First-principles data

When Ru2GeSi (Fm-3m) is calculated with DFT-r2SCAN, the E_form is -0.40 eV atom⁻¹.
We ran DFT-r2SCAN on half-Heusler GaPtTa and found that its E_form is -0.69 eV atom⁻¹.
When Na5ICl4 (I4/m) is calculated with DFT-r2SCAN, the E_form is -1.94 eV atom⁻¹.
We ran DFT-r2SCAN on Mo6ZnS8 (P1) and found that its E_form is -0.80 eV atom⁻¹.
We ran DFT-r2SCAN on ScNi2Ga (Fm-3m) and found that its E_form is -0.56 eV atom⁻¹.
We ran vdW-DF3-opt2 on α-ZrNI (Pmmn) and found that its E_form is -1.53 eV atom⁻¹.
When rhombohedral TmOF is calculated with DFT-r2SCAN, the E_form is -4.29 eV atom⁻¹.
When cadmium hypophosphite (C2/c) is calculated with r2SCAN+rVV10, the E_form is -1.20 eV atom⁻¹.
When MgLi2Cl4 (Imma) is calculated with r2SCAN+rVV10, the E_form is -2.17 eV atom⁻¹.
When Ir4NdB4 (P42/n) is calculated with DFT-r2SCAN, the E_form is -0.63 eV atom⁻¹.
We ran r2SCAN+D4 on HfNF (R-3m) and found that its E_form is -2.85 eV atom⁻¹.
When CuAgO2 (C2/m) is calculated with DFT-r2SCAN, the E_form is -0.48 eV atom⁻¹.
When CuNiHo2Sb2 (P-4m2) is calculated with DFT-PBEsol, the E_form is -0.79 eV atom⁻¹.
We ran r2SCAN+rVV10 on lithium yttrium iodide (C2/m) and found that its E_form is -1.46 eV atom⁻¹.
When γ′-Co3Ti is calculated with DFT-r2SCAN, the E_form is -0.16 eV atom⁻¹.
We ran r2SCAN+rVV10 on BiSbTe3 (R3m) and found that its E_form is -0.20 eV atom⁻¹.
When CuGd (Cmcm) is calculated with DFT-r2SCAN, the E_form is -0.19 eV atom⁻¹.
We ran DFT-PBE on SrTh2Pt3 (Cmcm) and found that its E_form is -1.11 eV atom⁻¹.
When Ga2Cu2La2Ge4H (P1) (non-spin-polarized) is calculated with DFT-r2SCAN, the E_form is -0.41 eV atom⁻¹.
We ran r2SCAN+rVV10 on NaCl·H2O (Pmma) and found that its E_form is -1.49 eV atom⁻¹.
As measured, TlI (Cmcm) has a formation enthalpy of -124 kJ/mol, or -0.643 eV/atom. When cubic thallium iodide is calculated with r2SCAN+rVV10, the E_form is -0.71 eV atom⁻¹.
When PbGe(BO3)2 (R-3) is calculated with DFT-r2SCAN, the E_form is -2.11 eV atom⁻¹.
We ran DFT-r2SCAN on Ba2SiSe4 (P21/m) and found that its E_form is -1.71 eV atom⁻¹.
We ran r2SCAN+D4 on Al2TeSe (P21/m) and found that its E_form is -0.61 eV atom⁻¹.